Q: What does PBEsol at r2SCAN's lattice give for B on Si's site next to C on O's site in α-quartz SiO2 (P3221) (charge 0, C1 symmetry, local vibrational mode: the highest of 3, mainly a stretch of O-B) (remark: its lab check passed, but had no case like this)?
A: The vibrational frequency in the harmonic approximation is 1356 cm-1.

Q: What does RPBE//rev-vdW-DF2 give for CH2CHCH on (131)-oriented C54 TiSi2 with a mixed Si/Ti terminating layer (crystal axes chosen so that a < b < c) (remark: the same calculation in rev-vdW-DF2 missed its lab check)?
A: The ΔE_form (ref. CH4(g) and H2(g)) is 3.13 eV.

Task: estimate the PBEsol ΔSCF on r2SCAN+rVV10 geometries result for a Zr atom (in Cl2Zr; bonded to 2 Cl, and to 3 Si of the surface) of reacted ZrCl4 (split into Cl2Zr (on Si) and 2 × Cl (on Si)) on adsorbate-free Si(100) with buckled Si-Si dimers in a p(2×2) arrangement (coverage 0.85 per nm²) (remark: not checked against measurements; other products may be lower; less sure, as electrons probably drifted into a level that the hole pulls down; less sure for a transition metal in a compound).
Answer: Zr 3d5/2 XPS peak shift in binding energy, referenced to Zr with 4 bonded Cl neighbours in ZrCl4 vapour -3.57 eV

Q: What does RPBE-D3//r2SCAN+rVV10 give for HfI4 adsorbed on amorphous Si3N4 with 4.3 NH2 and 4.3 NH per nm² (coverage 0.86 per nm², reacted: split into HfI3 (on N) and I (on Si), 1 Hf-I bond opened) (remark: not checked against measurements; one small patch, and a learned potential made the glass; the surface is metastable, as it has a lower form; other products may be lower)?
A: The E_ads for reactive adsorption from the gas phase (negative if exothermic) is -2.11 eV.

Task: estimate the r2SCAN ΔSCF on r2SCAN+rVV10 geometries result for a surface O atom (bonded to H and 2 Al; donating an H bond to O; 3.3 Å below the adsorbate-free surface's top heavy atom) beside reacted XeF2 (split into Xe (with no bond to the surface) and 2 × F (on Al)) on amorphous Al2O3 bearing 7.2 OH groups per square nanometer (coverage 0.90 per nm²) (remark: its lab check passed, but had no case like this; one small patch, and a learned potential made the glass; the surface is metastable, as it has a lower form; other products may be lower).
Answer: O 1s binding energy (referenced to the vacuum level of the adsorbate-free surface, calibrated to one measured line) 536.85 eV, XPS chemical shift of O 1s from the substrate component 0.82 eV, O 1s CLS in the initial-state approximation, relative to the substrate peak 0.29 eV and ΔBE_final(O 1s) vs. substrate peak 0.53 eV

Q: What does HSE06 on r2SCAN geometries give for a Zn atom (bonded to 4 O; 2.47 Å from the defect) at an O vacancy holding one H (charge -1; as H on metal; the missing O was bonded to 1 In and 2 Zn; nearest metals Zn at 1.2 Å, In at 1.9 Å, Zn at 2.1 Å, Ga at 3.1 Å and Zn at 3.7 Å) in amorphous InGaZnO4 of low density (5.53 g/cm³) (remark: such values missed their lab check; a learned potential made the glass; metals trap two of the electrons, and in HSE06 such forms are almost never as stable as charge +1; includes a lasting rearrangement of the glass)?
A: The QCC C_Q for Zn-67 is 35.9 MHz.

Task: estimate the one-shot HSE06 on r2SCAN+rVV10 orbitals and geometries result for a free-standing (110) film of 8 cation layers cut from monoclinic (P21/c) HfO2 (with 1 × (O replaced by 2 F) on each face per 38 Å² cell) (remark: this method missed its lab check; the k-mesh can miss a band edge).
Answer: IE from the bulk valence band edge (two-face mean) 9.21 eV

Q: What does PBE0-D3(BJ)//ωB97X-D3(BJ) give for the gas-phase dissociative electron attachment e⁻ + MoCp2(NH2)2 → MoCp(NH2)2 + Cp⁻ (remark: not checked against measurements; a ground state's spin is unsure)?
A: The reaction threshold energy from thermochemistry at 0 K is 0.52 eV.

Task: estimate the ωB97M-V/SMD//B3LYP-D4 result for the oxidation of the Si–Si bond in the silicon cluster model Si(OH)2F–SiH3 by aqueous peracetic acid (3 further explicit waters, etchant at 1 mol/L, multistep oxidation) (remark: this method missed its lab check).
Answer: Gibbs free energy barrier at 25 °C (largest rise from the reactants or any preceding minimum) 64.8 kJ mol⁻¹, log10 of the Eyring rate constant per bond (s⁻¹) at 25 °C and 1 M etchant 1.4 and per-bond log_10(k_TST/L mol⁻¹ s⁻¹) at 25 °C in the dilute limit 1.4

Q: What does r2SCAN with HSE06 band edges give for P on Cd's site in zinc-blende CdS (F-43m) (remark: an unsure finite-size correction)?
A: The ZPL energy for electron capture by the +3 charge state is 1.10 eV, the Franck-Condon shift d_FC for capture of an electron by a center of charge +3 is 0.67 eV, the average phonon energy for electron capture in charge state +3 is 21 meV, the lower-bound Huang-Rhys factor for capture of an electron by the defect with charge +3 is 32.4 and the classical energy barrier to non-radiative electron capture by the defect in charge state +3 is 0.07 eV.

Q: What does r²SCAN give for a Zn atom (bonded to 5 O at 1.92 to 2.33 Å) in amorphous oxide with a metal composition of In:Ga:Zn = 2:3:1 (defect-free, quenched sample 2) (remark: such values missed their lab check; a learned potential made the glass)?
A: The QCC C_Q for Zn-67 is 27.6 MHz and the η_Q is 0.67.

Task: estimate the r²SCAN result for monoclinic β-Ga2O3 (C2/m) with 5.56% of the O atoms replaced by F (3.2×10²¹ cm⁻³) (periodic array of neutral dopants, site beside 3 Ga (1 of them tetrahedral), at the undoped r2SCAN lattice, site symmetry m, no spin-orbit coupling) (remark: not checked against measurements; another form is close in energy, and other methods may prefer it).
Answer: rigid-band Fermi level above the CBM of the pristine host at the same electron density 1.895 eV and DOS at the Fermi level in the rigid-band approximation (undoped host, same electron density) 3.6e+21 per eV per cm³

Q: What does transition-state theory on RPBE//r2SCAN+rVV10 give for the reaction P (second layer) + Si (top layer) → P (top layer) + Si (second layer) (direct exchange between the top two layers; the two bonded atoms swap places directly, with no adatom or vacancy to help) on clean Si(001) 2×1 (2.36 nm² cell) (remark: not checked against measurements; a bare dimer is flat rather than buckled in some state; its electronic state is in doubt)?
A: The log10[k(400 °C)/s⁻¹] is 3.7, the log10[k(600 °C)/s⁻¹] is 5.9, the log10[k(800 °C)/s⁻¹] is 7.3 and the log10[k(1000 °C)/s⁻¹] is 8.3.

Task: estimate the r2SCAN+rVV10 result for the reaction Hf(NMe2)4 → C8H23HfN4* + H* (by C-H scission; Hf(NMe2)4 = tetrakis(dimethylamido)hafnium) at a full inhibitor layer of thiophene (bound by thiophene → C4H3S* + ½ H2; 4.7 per nm²), less one molecule per cell, on bare Cu(111) (1.48 nm² cell) (remark: not checked against measurements).
Answer: TS energy relative to separated reactants 0.38 eV and reaction barrier from the adsorbed state 1.24 eV

Q: What does r2SCAN+rVV10 give for perovskite BaTiO3 with 6 Ba replaced by Ca in a supercell of 8 formula units (one quasi-random cell, stress-free) (remark: not checked against measurements; the perovskite cell's tilts and polarity may come from its cation order)?
A: The total energy minus the combined energy of 0.25 BaTiO3 and 0.75 CaTiO3, each in the perovskite structure is 122.7 meV per formula unit.

Task: estimate the ωB97M-V//ωB97X-D3(BJ) result for the gas-phase EI fragmentation SnHBr3 + e⁻ → [SnHBr2]⁺ + Br + 2e⁻ (remark: not checked against measurements).
Answer: reaction threshold energy from thermochemistry at 0 K 11.04 eV